Sr2IrCuGa4 (space group Amm2, #38) | r²SCAN | C44: 20.5 GPa | C55: 27.8 GPa | C66: 56.0 GPa
Fe4RhIr3 (space group Pmmm, #47) | r²SCAN | total DOS at the Fermi energy calculated with SOC: 0.26 per eV per atom | binding energy per atom relative to free atoms (SOC included): 5.55 eV/atom
NaV2Se3S (space group Pm, #6) | r²SCAN | net magnetization: 0.23 T
YFe2Si2B (space group P4/mmm, #123) | r²SCAN | magnetic moment per atom: 0.6 μ_B/atom
C6H8CdN10O4 (space group C2/c) | r²SCAN+rVV10 | bulk modulus B_0: 22 GPa
Mg2Pt3Cu2 (space group Cmmm, #65) | r²SCAN | real part of the dielectric constant at a wavelength of 633 nm: -4.0 | ε_2 at 633 nm: 18
bismuth manganese trioxide (space group Cc, #9) | r²SCAN+U | unscreened plasma frequency: 1.23 eV | root-mean-square Fermi velocity: 3.32 ×10⁵ m/s | resistivity–mean free path product (ρλ): 116 ×10⁻¹⁶ Ω m² | lowest free-carrier plasma energy: 1.16 eV | maximum plasma energy ħω_p: 1.30 eV | ρλ product along the best axis: 103 ×10⁻¹⁶ Ω m²
La3Pt4Al7 (space group C2/m, #12) | r²SCAN | C11: 159 GPa | C12: 79.1 GPa | C13: 63.5 GPa | C22: 181 GPa | C23: 90.9 GPa | C33: 157 GPa
C20H22Mo2N2O8 (space group P-1) | HSE06 | theoretical bandgap energy: 1.2 eV
Ca5Ni2As (space group I4/mcm, #140) | r²SCAN | nickel 3d occupation number per atom: 9.1 | occupied Ni 3d band center relative to the Fermi level: -1.49 eV | arsenic 4s occupation number per atom: 1.8 | occupied As 4s band center relative to the Fermi level: -10.72 eV | arsenic 4p occupation number per atom: 4.9 | occupied As 4p band center relative to the Fermi level: -2.73 eV
Zr3Rh2Si4 (space group C2/m, #12) | r²SCAN | unscreened plasma frequency: 2.85 eV | root-mean-square Fermi velocity: 3.71 ×10⁵ m/s | resistivity–mean free path product (ρλ): 24.5 ×10⁻¹⁶ Ω m² | lowest free-carrier plasma energy: 2.11 eV | maximum plasma energy ħω_p: 3.26 eV | ρλ product along the best axis: 19.7 ×10⁻¹⁶ Ω m²
KMnP (space group P4/nmm, #129) | r²SCAN+rVV10 | E_hull: 0.0 meV per atom | atomisation energy per atom: 3.34 eV/atom | theoretical density: 3.11 g cm⁻³